Compound, Space group, System, Functional, Remark, Solute-vacancy binding energy (positive if they attract) [eV]
Mo3Si (trimolybdenum silicide), #223, "vacancy-mediated Ti diffusion, on Mo's site, paired with a vacancy of Mo", optB86b-vdW on r2SCAN geometries, not checked against measurements, -0.04